amorphous In-Zn mixed oxide with a molar In-to-Zn ratio of 1:2, Zn atom (neighbours O at 1.91, 1.94 and 1.95 Å; H at 1.70 Å; nearest metal In at 2.87 Å; 1.7 Å from the defect) at an O vacancy holding one H (charge -1; as H on metal; the missing O was bonded to 2 In and 2 Zn; nearest metals Zn at 1.9 Å, Zn at 2.0 Å, In at 2.2 Å, In at 2.4 Å and Zn at 3.3 Å); HSE06 ΔSCF on r2SCAN geometries (remark: not checked against measurements; a learned potential made the glass; it may ionize in a larger cell; metals trap two of the electrons, and in HSE06 such forms are almost never as stable as charge +1; without the cell's charged background, about 0.2 eV higher per unit of positive charge); Zn 2p core-level binding energy shift relative to the Zn average in the defect-free film 0.19 eV
amorphous Ga-Zn mixed oxide with a molar Ga-to-Zn ratio of 1:5, nearest metal to an H on metal at an O vacancy holding one H (charge -1; with two electrons trapped on metals); r2SCAN ΔSCF (remark: not checked against measurements; a learned potential made the glass; without the cell's charged background, about 0.2 eV higher per unit of positive charge; some sites may ionize in a larger cell; most sites are probably less stable than at charge +1); Zn 2p ⟨ΔEb⟩ over 5 Zn sites (zero at the mean Zn binding energy of the film without defects) 0.08 eV; Zn 2p BE shift vs. the defect-free film's Zn mean (lowest of 5 Zn sites) -0.25 eV; Zn 2p core-level binding energy shift relative to the Zn average in the defect-free film (maximum over 5 sites where the atom is Zn) 0.46 eV
melt-quenched amorphous InGaZnO4 (quench rate 3 K/ps), Zn atom (neighbours O at 1.88, 1.89, 2.01 and 2.36 Å; nearest metal In at 3.13 Å), pristine, quenched model 3; LAK ΔSCF on r2SCAN geometries (remark: not checked against measurements; a learned potential made the glass); Zn 2p core-level binding energy shift relative to the Zn average in the defect-free film 0.16 eV
amorphous Al2O3 on amorphous InGaZnO4, Zn atom (bonded to 4 O at 1.91 to 2.21 Å; 3.9 Å from the defect's centre; 1.8 Å into the amorphous InGaZnO4 from the interface) at an O vacancy with added 2 H (charge +4; 1.8 Å into the amorphous InGaZnO4 from the interface) in a stack; HSE06 ΔSCF (remark: atoms' shifts narrowly missed their lab check; one small model of the interface; includes a wider rearrangement of the stack; atoms move off their sites; the passivant doesn't stay bonded at the defect; the defect has rebonded away from its first site); Zn 2p BE shift vs. the same atom without the defect 0.92 eV
amorphous In-Zn mixed oxide with a molar In-to-Zn ratio of 1:3, Zn atom (with a share of the trapped electrons; neighbours O at 1.93, 1.95 and 2.08 Å; nearest metal Zn at 2.44 Å; 1.69 Å from the defect) at an O vacancy holding one H (charge -1; as H on metal; the missing O was bonded to 4 Zn; nearest metals Zn at 1.3 Å, Zn at 1.7 Å, Zn at 1.7 Å, Zn at 2.8 Å and In at 3.3 Å); HSE06 ΔSCF on r2SCAN geometries (remark: not checked against measurements; a learned potential made the glass; it may ionize in a larger cell; metals trap two of the electrons, and in HSE06 such forms are almost never as stable as charge +1; includes a lasting rearrangement of the glass; without the cell's charged background, about 0.2 eV higher per unit of positive charge); Zn 2p core-level binding energy shift relative to the Zn average in the defect-free film -0.33 eV
amorphous In-Ga-Zn oxide (In:Ga:Zn = 2:1:3), Zn atom (neighbours O at 1.92 and 1.92 Å; H at 1.55 Å; nearest metal Zn at 2.90 Å; 1.55 Å from the defect) at an O vacancy holding two H (charge 0; as two H on metals; the missing O was bonded to 1 In and 2 Zn; nearest metals Zn at 2.2 Å, In at 2.2 Å, Zn at 2.4 Å, In at 2.9 Å and Zn at 3.2 Å); LAK ΔSCF on r2SCAN geometries (remark: not checked against measurements; a learned potential made the glass); Zn 2p core-level binding energy shift relative to the Zn average in the defect-free film 1.04 eV
amorphous indium gallium zinc oxide with an atomic ratio of In:Ga:Zn = 2:1:1, Zn atom (neighbours O at 1.88, 1.95, 1.97 and 2.00 Å; nearest metal In at 3.03 Å), pristine, quenched model 4; LAK ΔSCF on r2SCAN geometries (remark: not checked against measurements; a learned potential made the glass); Zn 2p core-level binding energy shift relative to the Zn average in the defect-free film -0.50 eV
amorphous indium gallium zinc oxide with an atomic ratio of In:Ga:Zn = 1:1:2, Zn atom (neighbours O at 2.02, 2.04, 2.04 and 2.13 Å; H at 1.67 Å; nearest metal Zn at 2.82 Å; 1.66 Å from the defect) at interstitial H (charge -1; as H on metal; nearest metals Zn at 1.7 Å, In at 1.9 Å, Zn at 2.3 Å, Zn at 2.9 Å and Ga at 3.1 Å); HSE06 ΔSCF on r2SCAN geometries (remark: not checked against measurements; a learned potential made the glass; usually not the lowest form at this charge; includes a lasting rearrangement of the glass; without the cell's charged background, about 0.2 eV higher per unit of positive charge); Zn 2p core-level binding energy shift relative to the Zn average in the defect-free film -0.11 eV
amorphous indium gallium zinc oxide with an atomic ratio of In:Ga:Zn = 1:1:4, Zn atom (with a share of the trapped electrons; neighbours O at 1.96, 2.00 and 2.08 Å; nearest metal Zn at 2.58 Å; 5.12 Å from the defect) at interstitial H (charge -1; as a hydroxyl; nearest metals Zn at 2.5 Å, In at 2.5 Å, Zn at 2.6 Å, Zn at 2.6 Å and In at 2.7 Å); r2SCAN ΔSCF (remark: not checked against measurements; a learned potential made the glass; it may ionize in a larger cell; metals trap two of the electrons, and in HSE06 such forms are almost never as stable as charge +1; includes a lasting rearrangement of the glass; without the cell's charged background, about 0.2 eV higher per unit of positive charge); Zn 2p core-level binding energy shift relative to the Zn average in the defect-free film -0.21 eV
amorphous indium gallium zinc oxide with an atomic ratio of In:Ga:Zn = 1:2:1, Zn atom (neighbours O at 1.90, 1.91 and 2.17 Å; H at 1.70 Å; nearest metal In at 3.11 Å; 1.7 Å from the defect) at an O vacancy holding two H (charge +2; as one H on metal and a hydroxyl; the missing O was bonded to 1 In, 2 Ga and 1 Zn; nearest metals Zn at 1.8 Å, In at 2.0 Å, Ga at 2.4 Å, Ga at 2.8 Å and Ga at 3.2 Å); r2SCAN ΔSCF (remark: not checked against measurements; a learned potential made the glass; includes a lasting rearrangement of the glass; without the cell's charged background, about 0.2 eV higher per unit of positive charge); Zn 2p core-level binding energy shift relative to the Zn average in the defect-free film 0.30 eV
amorphous indium gallium zinc oxide with an atomic ratio of In:Ga:Zn = 1:4:1, Zn atom (neighbours O at 1.92, 1.96, 2.03 and 2.28 Å; nearest metal Ga at 2.90 Å), pristine, quenched model 1; r2SCAN ΔSCF (remark: not checked against measurements; a learned potential made the glass); Zn 2p core-level binding energy shift relative to the Zn average in the defect-free film 0.45 eV
amorphous In-Ga-Zn oxide (In:Ga:Zn = 3:2:1), Zn atom (neighbours O at 1.89, 1.96, 1.99 and 2.02 Å; nearest metal In at 2.98 Å), defect-free, quenched sample 2; r2SCAN ΔSCF (remark: not checked against measurements; a learned potential made the glass); Zn 2p core-level binding energy shift relative to the Zn average in the defect-free film -0.28 eV
amorphous In-Ga-Zn oxide (In:Ga:Zn = 1:3:2), Zn atom (neighbours O at 1.86, 1.93 and 1.95 Å; nearest metal Ga at 2.91 Å; 3.51 Å from the defect) at interstitial H (charge +1; as a hydroxyl; nearest metals Ga at 2.4 Å, Ga at 2.5 Å, Ga at 2.5 Å, Ga at 2.7 Å and In at 3.2 Å); LAK ΔSCF on r2SCAN geometries (remark: not checked against measurements; a learned potential made the glass; without the cell's charged background, about 0.2 eV higher per unit of positive charge); Zn 2p core-level binding energy shift relative to the Zn average in the defect-free film 0.83 eV
amorphous Ga-Zn mixed oxide with a molar Ga-to-Zn ratio of 1:2, Zn atom (neighbours O at 1.82, 1.84 and 2.23 Å; nearest metal Zn at 3.05 Å; 2.23 Å from the defect) at an O vacancy (charge +2; the missing O was bonded to 1 Ga and 3 Zn; nearest metals Ga at 2.1 Å, Zn at 2.2 Å, Zn at 2.4 Å, Zn at 3.1 Å and Zn at 3.1 Å); LAK ΔSCF on r2SCAN geometries (remark: not checked against measurements; a learned potential made the glass; without the cell's charged background, about 0.2 eV higher per unit of positive charge); Zn 2p core-level binding energy shift relative to the Zn average in the defect-free film 1.09 eV
amorphous indium gallium zinc oxide with an atomic ratio of In:Ga:Zn = 1:3:6, Zn atom (with a share of the trapped electrons; neighbours O at 1.95, 2.00 and 2.02 Å; nearest metal Zn at 2.62 Å; 1.8 Å from the defect) at an O vacancy (charge 0; the missing O was bonded to 4 Zn; nearest metals Zn at 1.6 Å, Zn at 1.7 Å, Zn at 1.8 Å, Zn at 1.9 Å and Zn at 2.7 Å); r2SCAN ΔSCF (remark: not checked against measurements; a learned potential made the glass); Zn 2p core-level binding energy shift relative to the Zn average in the defect-free film 0.37 eV
amorphous In-Zn mixed oxide with a molar In-to-Zn ratio of 1:1, Zn atom (neighbours O at 1.90, 1.97, 1.99 and 2.20 Å; nearest metal Zn at 2.91 Å; 2.77 Å from the defect) at an O vacancy (charge +2; the missing O was bonded to 2 In and 1 Zn; nearest metals In at 2.0 Å, In at 2.1 Å, Zn at 2.8 Å, Zn at 3.3 Å and Zn at 3.5 Å); LAK ΔSCF on r2SCAN geometries (remark: not checked against measurements; a learned potential made the glass; without the cell's charged background, about 0.2 eV higher per unit of positive charge); Zn 2p core-level binding energy shift relative to the Zn average in the defect-free film 0.29 eV
amorphous SiO2 on amorphous InGaZnO4 (model 2), Zn atom (bonded to 4 O at 1.86 to 2.05 Å; 6.5 Å into the amorphous InGaZnO4 from the interface) in a stack; HSE06 ΔSCF (remark: atoms' shifts narrowly missed their lab check; one small model of the interface); Zn 2p XPS peak shift towards higher binding energy from the average position inside the amorphous InGaZnO4 0.03 eV
wurtzite ZnO in P63mc, F on O's site next to a vacancy of Zn, charge -1, atom: Zn with 3 O at 1.93 to 1.95 Å and 1 F at 2.04 Å, 2.0 Å from the defect; HSE06 ΔSCF on r2SCAN geometries (remark: such values missed their lab check, which had only other elements); Zn 2p core-level binding energy shift from the defect-free crystal 0.20 eV
bilayer of a-HfO2 on top of a-InGaZnO4, Zn atom (bonded to 3 O at 1.91 to 1.99 Å; 2.9 Å into the amorphous InGaZnO4 from the interface) in a stack; r2SCAN ΔSCF on HSE06 geometries (remark: atoms' shifts narrowly missed their lab check; one small model of the interface); Zn 2p XPS peak shift towards higher binding energy from the average position inside the amorphous InGaZnO4 -0.08 eV
amorphous In-Ga-Zn oxide (In:Ga:Zn = 4:2:3), nearest metal to an H on metal at an O vacancy holding one H (charge -1; with two electrons trapped on metals); LAK ΔSCF on r2SCAN geometries (remark: not checked against measurements; a learned potential made the glass; without the cell's charged background, about 0.2 eV higher per unit of positive charge; most sites may ionize in a larger cell; most sites are probably less stable than at charge +1); Zn 2p ⟨ΔEb⟩ over 5 Zn sites (zero at the mean Zn binding energy of the film without defects) -0.17 eV; Zn 2p BE shift vs. the defect-free film's Zn mean (lowest of 5 Zn sites) -0.33 eV; Zn 2p core-level binding energy shift relative to the Zn average in the defect-free film (maximum over 5 sites where the atom is Zn) 0.18 eV
diamond cubic Si, Zn(Si)-B(Si), charge -1, atom: Zn with 3 Si at 2.33 Å and 1 B at 2.98 Å, part of the defect; HSE06 ΔSCF on r2SCAN geometries (remark: such values missed their lab check, which had only other elements; one k-point can split like atoms by about 0.3 eV); Zn 2p core-level shift with respect to Zn_Si in the -2 charge state 0.93 eV
amorphous indium gallium zinc oxide with an atomic ratio of In:Ga:Zn = 5:1:3, Zn atom (neighbours O at 1.90, 1.95, 1.95 and 2.06 Å; nearest metal In at 2.99 Å), pristine, quenched model 3; r2SCAN ΔSCF (remark: not checked against measurements; a learned potential made the glass); Zn 2p core-level binding energy shift relative to the Zn average in the defect-free film -0.13 eV
amorphous Ga-Zn mixed oxide with a molar Ga-to-Zn ratio of 1:1, Zn atom (with a share of the trapped electrons; neighbours O at 1.95, 2.06 and 2.08 Å; nearest metal Zn at 2.41 Å; 2.5 Å from the defect) at interstitial H (charge -1; as a hydroxyl; nearest metals Ga at 2.5 Å, Ga at 2.5 Å, Zn at 2.5 Å, Zn at 2.6 Å and Zn at 2.8 Å); LAK ΔSCF on r2SCAN geometries (remark: not checked against measurements; a learned potential made the glass; metals trap two of the electrons, and in HSE06 such forms are almost never as stable as charge +1; without the cell's charged background, about 0.2 eV higher per unit of positive charge); Zn 2p core-level binding energy shift relative to the Zn average in the defect-free film -0.65 eV
amorphous In-Zn mixed oxide with a molar In-to-Zn ratio of 1:5, Zn atom (with a share of the trapped electrons; neighbours O at 1.95 and 2.03 Å; H at 1.78 Å; nearest metal Zn at 2.42 Å; 1.78 Å from the defect) at an O vacancy holding one H (charge -1; as H on metal; the missing O was bonded to 4 Zn; nearest metals Zn at 1.8 Å, Zn at 1.9 Å, Zn at 2.2 Å, Zn at 2.8 Å and Zn at 3.4 Å); r2SCAN ΔSCF (remark: not checked against measurements; a learned potential made the glass; it may ionize in a larger cell; metals trap two of the electrons, and in HSE06 such forms are almost never as stable as charge +1; without the cell's charged background, about 0.2 eV higher per unit of positive charge); Zn 2p core-level binding energy shift relative to the Zn average in the defect-free film 0.61 eV
amorphous In-Ga-Zn oxide (In:Ga:Zn = 5:1:6), Zn atom (neighbours O at 1.98, 2.02, 2.03, 2.10 and 2.25 Å; nearest metal Zn at 2.92 Å), defect-free, quenched sample 1; r2SCAN ΔSCF (remark: not checked against measurements; a learned potential made the glass); Zn 2p core-level binding energy shift relative to the Zn average in the defect-free film -0.21 eV
amorphous indium gallium zinc oxide with an atomic ratio of In:Ga:Zn = 10:1:1, Zn atom (neighbours O at 2.01, 2.04, 2.05, 2.17 and 2.18 Å; nearest metal In at 2.98 Å), pristine, quenched model 2; LAK ΔSCF on r2SCAN geometries (remark: not checked against measurements; a learned potential made the glass); Zn 2p core-level binding energy shift relative to the Zn average in the defect-free film 0.22 eV
amorphous HfO2 on amorphous In3GaZn2O8, Zn atom (bonded to 4 O at 1.96 to 2.00 Å and 1 Ag at 2.59 Å; bonded to the added Ag; 2.7 Å into the amorphous In3GaZn2O8 from the interface) at interstitial Ag (charge +1; 0.5 Å into the amorphous In3GaZn2O8 from the interface) in a stack; HSE06 ΔSCF (remark: atoms' shifts narrowly missed their lab check; one small model of the interface; includes a wider rearrangement of the stack; atoms move off their sites); Zn 2p BE shift vs. the same atom without the defect 0.34 eV
amorphous indium gallium zinc oxide with an atomic ratio of In:Ga:Zn = 3:1:1, Zn atom (neighbours O at 1.91, 1.97, 1.99 and 2.03 Å; nearest metal Ga at 2.89 Å), pristine, quenched model 1; LAK ΔSCF on r2SCAN geometries (remark: not checked against measurements; a learned potential made the glass); Zn 2p core-level binding energy shift relative to the Zn average in the defect-free film -0.15 eV